crystal, symmetry, system, lab value, theory, result
EuB2O2S2, C2/c, -, -, r2SCAN meta-GGA, density 3.74 g cm⁻³; E_compound − E_competing phases 62 meV per atom; crystal binding energy relative to isolated atoms 5.72 eV/atom
Lu2O4Pb, Cmcm, -, -, HSE06 hybrid DFT, calculated VBM–CBM gap 3.59 eV
GdPtBi, F-43m, -, -, r2SCAN meta-GGA, density 12.15 g cm⁻³; E_compound − E_competing phases -156 meV per atom; crystal binding energy relative to isolated atoms 5.12 eV/atom; electronic DOS g(E_F) 0.01 per eV per atom
CrF6LiSr, P-31c, "double counting: following, kelvin: 600", -, "PBEsol+DMFT at 600 K, paramagnetic", largest screened local moment along one axis from paramagnetic DMFT 2.9 μB; maximum DMFT instantaneous local moment √⟨m_z²⟩ 3.01 μB
Bi2Li2NaSc, P-3m1, -, -, r2SCAN meta-GGA, calculated VBM–CBM gap 0.00 eV
CoI5Ru, C2/m, -, -, r²SCAN+U+rVV10, density 5.89 g cm⁻³; E_compound − E_competing phases 19 meV per atom; electronic DOS g(E_F) 0.53 per eV per atom
F3Li4LuO2, R3m, -, -, HSE06 hybrid DFT, V/N 11.3 A^3/atom
GeMnO3 perovskite, -, -, "GeMnO3 (orthopyroxene (enstatite type), Pbca): ordered moment 4.27 μB (for Mn, 1.1 K, second Mn sublattice, neutron diffraction)", r2SCAN meta-GGA, maximum local moment m_max 4.14 μB; net magnetization 0.00 T; min(E_non-FM) − E_FM -29.2 meV per magnetic atom